Simulation summary

TiMnCu4Ga2 in P4/mmm, W substituting for Ti, 1 in 4 by PET-OMat-S (machine-learned potential) => energy of substitution 2.37 eV
Lu3TlC in Pm-3m, Si substituting for C, 1 in 8 by r2SCAN+SOC (remark: doubtful: it includes the strain energy of another functional's geometry) => energy of substitution 2.75 eV
In2Ga3N5 in I-4m2, P substituting for N (site 2 of 3), 1 in 25 by r2SCAN => energy of substitution 1.31 eV
L12 InNi3, In-site As, 1 of 8 replaced by PET-OMat-S (machine-learned potential) => energy of substitution -0.51 eV
BaSnO3 in Imma, In substituting for Sn, 1 in 6 by SG4 => energy of substitution 2.28 eV
AsIn6Sb5 in No. 99, In-site Sn (next to 2 In and 8 Sb), 1 of 12 replaced by PBEsol (remark: doubtful) => energy of substitution 0.01 eV
2H-NbSe2, Se-site S, 1 of 16 replaced by r2SCAN+D3(BJ) => energy of substitution -0.58 eV
β′-MoO3, Mo-site La (site 2 of 2), 1 of 8 replaced by PBEsol => energy of substitution 2.99 eV
ZrNb2N3 in P-6m2, O substituting for N (site 1 of 3), 1 in 24 by AM05 (remark: doubtful: it includes the strain energy of another functional's geometry) => energy of substitution -0.83 eV
Ge in No. 164, substitutional Pd, 1 of 36 replaced by MACE-MPA-0 (machine-learned potential) => energy of substitution 0.32 eV
ordered In0.5Al0.5P in No. 122, In-site Zn, 1 of 8 replaced by r2SCAN => energy of substitution 1.07 eV
HgZn3Se4 in P3m1, Li substituting for Hg, 1 in 4 by optPBE-vdW (remark: doubtful: it includes the strain energy of another functional's geometry) => energy of substitution -1.73 eV